Crystal  Symmetry  Theory  Remark  Formation energy per atom [eV per atom]
ordered Hf0.75Ti0.25TaSi  Amm2, No. 38  BEEF-vdW  -  -0.64
V8Ru  I4/mmm, No. 139  PET-OMat-S (machine-learned potential)  -  -0.15
ordered Al0.25Ga0.75SI  Cm, No. 8  BEEF-vdW  -  -0.80
Sc7Co2S2  Imm2, No. 44  HSE06  doubtful: it includes the strain energy of another functional's geometry  -0.82
Y5Bi4Se  I4/m  SevenNet-l3i5 (machine-learned potential)  -  -1.05
Cu3PtCo4O8  R-3m, No. 166  r²SCAN  -  -1.09
BiSbSSe2  P2/m, No. 10  r2SCAN+D3(BJ)  -  -0.38
Ti2Sn3S6Se4  C2/m, No. 12  LDA  doubtful: it includes the strain energy of another functional's geometry  -0.71
Pd5Te  Cmmm, No. 65  MACE-MPA-0 (machine-learned potential)  -  -0.19
CoGe2  I4/mcm  BLYP  doubtful: it includes the strain energy of another functional's geometry  0.22
ordered BeGeP0.5As1.5  C2, No. 5  LDA  -  -0.20
Cd2TaN3  C2/m, No. 12  GGA-PBEsol  -  -0.18